With GGA-PBEsol, we obtain for Al4InTi5 (P4/mmm, tetragonal) an energy of formation of -0.37 eV per atom.